Calculated properties

Formula, Space group, Functional, Formation enthalpy [eV/atom]
FeScSi, Pnma, PBE, -0.7